[r2SCAN and r2SCAN+rVV10] MgSnAsP in No. 9: high-frequency relative permittivity = 8.82, ionic permittivity = 2.45, optical refractive index = 2.97, birefringence magnitude = 0.113, sub-bandgap reflectance = 0.246, αe = 18.0 Å³ per formula unit
[HSE06] Ba4SrTe5 in No. 139: high-frequency relative permittivity = 5.28, optical refractive index = 2.30, birefringence magnitude = 0.001, sub-bandgap reflectance = 0.155, αe = 59.0 Å³ per formula unit
[r²SCAN] Zn3Sn2O7 in Cmc21: high-frequency relative permittivity = 4.42, optical refractive index = 2.10, birefringence magnitude = 0.018, sub-bandgap reflectance = 0.126, αe = 16.9 Å³ per formula unit, largest ωLO among the polar modes = 710 cm^-1
[HSE06] SrCuCrS3 in No. 11: high-frequency relative permittivity = 6.92, optical refractive index = 2.63, birefringence magnitude = 0.374, sub-bandgap reflectance = 0.202, αe = 18.2 Å³ per formula unit
[r2SCAN+U and HSE06] SrCaMn(PO4)2 in No. 2: high-frequency relative permittivity = 2.76, ionic permittivity = 6.23, optical refractive index = 1.66, birefringence magnitude = 0.024, sub-bandgap reflectance = 0.062, αe = 14.8 Å³ per formula unit
[r²SCAN] MgCdO2 in No. 122: high-frequency relative permittivity = 3.88, ionic permittivity = 3.86, optical refractive index = 1.97, birefringence magnitude = 0.003, sub-bandgap reflectance = 0.106, αe = 6.47 Å³ per formula unit
[r²SCAN] alpha-Na2S2 in P-62m: high-frequency relative permittivity = 3.48, ionic permittivity = 3.01, optical refractive index = 1.86, birefringence magnitude = 0.418, sub-bandgap reflectance = 0.091, αe = 9.62 Å³ per formula unit
[r²SCAN] BiZrO4 in No. 2: high-frequency relative permittivity = 5.70, ionic permittivity = 23.7, optical refractive index = 2.39, birefringence magnitude = 0.107, sub-bandgap reflectance = 0.168, αe = 11.6 Å³ per formula unit
[r2SCAN and r2SCAN+rVV10] PdAu2F6 in P-1: high-frequency relative permittivity = 6.33, ionic permittivity = 2.01, optical refractive index = 2.52, birefringence magnitude = 1.384, sub-bandgap reflectance = 0.186, αe = 19.2 Å³ per formula unit
[r²SCAN] BaYCuO3 in No. 63: high-frequency relative permittivity = 4.31, optical refractive index = 2.08, birefringence magnitude = 0.097, sub-bandgap reflectance = 0.122, αe = 12.8 Å³ per formula unit, largest ωLO among the polar modes = 720 cm^-1
[r2SCAN and r2SCAN+rVV10] Ag2CdSiTe2Se2 in No. 5: high-frequency relative permittivity = 8.24, ionic permittivity = 2.77, optical refractive index = 2.87, birefringence magnitude = 0.121, sub-bandgap reflectance = 0.234, αe = 37.7 Å³ per formula unit
[r²SCAN] MgTiTeO6 in No. 163: high-frequency relative permittivity = 4.20, ionic permittivity = 12.0, optical refractive index = 2.05, birefringence magnitude = 0.368, sub-bandgap reflectance = 0.118, αe = 12.4 Å³ per formula unit
[r2SCAN and r2SCAN+rVV10] beta-zirconium nitride iodide: high-frequency relative permittivity = 6.72, ionic permittivity = 5.41, optical refractive index = 2.59, birefringence magnitude = 0.286, sub-bandgap reflectance = 0.197, αe = 9.90 Å³ per formula unit
[r²SCAN] Hf3GeO8 in No. 215: high-frequency relative permittivity = 4.58, ionic permittivity = 15.1, optical refractive index = 2.14, birefringence magnitude = 0.000, sub-bandgap reflectance = 0.132, αe = 16.6 Å³ per formula unit
[r2SCAN+U and HSE06] chromium metaphosphate (CrP3O9) in No. 15 (remark: has imaginary modes): high-frequency relative permittivity = 2.73, optical refractive index = 1.65, birefringence magnitude = 0.020, sub-bandgap reflectance = 0.060, αe = 13.9 Å³ per formula unit, largest ωLO among the polar modes = 1344 cm^-1
[r2SCAN+U and HSE06] Na4CoAuO5 in No. 63 (remark: has imaginary modes): high-frequency relative permittivity = 3.45, optical refractive index = 1.86, birefringence magnitude = 0.236, sub-bandgap reflectance = 0.090, αe = 15.3 Å³ per formula unit, largest ωLO among the polar modes = 769 cm^-1